Computed values

CuCoF6 (P21/c) by DFT-r2SCAN → largest atomic moment 2.97 μB, magnetisation 0.00 T, lead of parallel spins over the best other order -153 meV per magnetic atom